Computed values

When C2 Si1 V1 (R3m) is calculated with vdW-DF-cx, the formation energy from the elements is 0.1 eV atom⁻¹.